DFT results

[rev-vdW-DF2] GeGaBiSe in P3m1 (remark: doubtful: the gap is so narrow that the bands may be crossed or inverted): theoretical energy band gap = 0.10 eV